Computed values

orthorhombic CuCo$_{2}$P$_{2}$N$_{5}$ (space group Cmc2$_{1}$)
functional: r2SCAN+rVV10
net magnetization: 0.0 Bohr magnetons per atom

monoclinic scandium sesquisulfide (space group C2/m), (40$\bar{5}$) surface plane
functional: r2SCAN
surface energy γ: 0.5 J/m2

Mo2 O8 Ti1 W1 (space group Cmc21)
functional: r2SCAN with the gap of HSE06, with independent particles
imaginary part of the film's refractive index at 633 nm: 0.00
film refractive index at 633 nm: 3.35

orthorhombic Ba$_{3}$MgGeN$_{4}$ (space group Pnna), (103) surface plane
functional: r2SCAN
remark: perhaps lowered by a distortion
surface energy γ: 0.9 J/m2